First-principles data

r2SCAN meta-GGA run on Ni₅Ag₃ [Fmmm, #69], uniaxially strained by -1.2% along [100] finished: volume per atom = 13 A^3/atom
Stillinger-Weber (force field) run on Cd₂Hg₂SSe₂Te [Amm2, #38] finished: G_VRH = 23.21 GPa, modulus of elasticity (Hill average) = 60.57 GPa, Poisson's ratio (Voigt–Reuss–Hill average) = 0.305, longitudinal sound velocity vl (polycrystalline) = 3.469 km s⁻¹, speed of sound (shear waves, polycrystal) = 1.837 km s⁻¹, Debye characteristic temperature from elastic data = 200.2 K